First-principles data

[PET-OMat-S (machine-learned potential)] tetragonal Au2FeNi (space group P4/mmm, No. 123) (remark: not the ground state): formation energy = 0.1 eV per atom